Task: estimate the r2SCAN+rVV10 result for CsMgSbS$_{3}$ (P2$_{1}$/m).
Answer: closest Mg–S contact distance 2.43 angstrom, closest Sb–S contact distance 2.44 angstrom and closest Cs–S contact distance 3.49 angstrom

Task: estimate the r²SCAN result for La3Ir4Ge4 (Immm).
Answer: closest Ir–Ge contact distance 2.48 angstrom, closest La–Ir contact distance 3.19 angstrom and closest La–Ge contact distance 3.20 angstrom